When MnCo₂Tl₃ intermetallic (P4/mmm, No. 123) is calculated with r²SCAN, the mean density of states in a window of roughly ±0.2 eV centred on EF is 0.807 states/eV per atom, the spin polarisation of the electronic states near the Fermi level is -54.53 % and the maximum site-projected spin moment is 4.180 Bohr magnetons.
We ran GGA-PBEsol on RhCuO3 (C2/m) (remark: doubtful: the average over energy may be far from the value at the Fermi level itself, and can even change the other way) and found that its mean density of states in a window of roughly ±0.2 eV centred on EF is 0.760 states/eV per atom.
When TiTa₂Ge₆ (titanium tantalum germanide) (C222, No. 21) is calculated with BEEF-vdW, the mean density of states in a window of roughly ±0.2 eV centred on EF is 0.303 states/eV per atom.
When Pt₂Al₃ intermetallic (P6₃/mmc, No. 194) is calculated with M06-SX, the mean density of states in a window of roughly ±0.2 eV centred on EF is 0.320 states/eV per atom.